Calculated properties

ordered SnS1.25Se0.5Te0.25 [No. 8], P_Se, 1/4 substitution
functional: LDA
substitution energy: 1.55 eV

V2AlC MAX phase [P63/mmc], Zn substituting for Al, 1 in 8
functional: PBEsol
remark: doubtful: it includes the strain energy of another functional's geometry
substitution energy: 0.56 eV

Pd6ZnPb [No. 123], Cd_Pb, 1/4 substitution
functional: LDA
remark: doubtful: it includes the strain energy of another functional's geometry
substitution energy: -0.06 eV

CdTe [Imm2], As substituting for Te, under +1% of biaxial strain in the (110) plane, 1 in 16
functional: PBEsol
substitution energy: 1.39 eV

ZrMoS3Te [No. 156], Hf_Zr, 1/4 substitution
functional: PBE+D3(BJ)
substitution energy: 0.08 eV

YAgO2 [P63/mmc], Cl substituting for O, 1 in 16
functional: SevenNet-0 (machine-learned potential)
substitution energy: 1.59 eV

AgCu7O4 [P2/m], Cl substituting for O (4-fold site), 1 in 8
functional: PBE
remark: doubtful: it includes the strain energy of another functional's geometry
substitution energy: 1.69 eV

WMoGeSi3 [P4mm], Pb substituting for Ge, 1 in 4
functional: PBE
substitution energy: 2.76 eV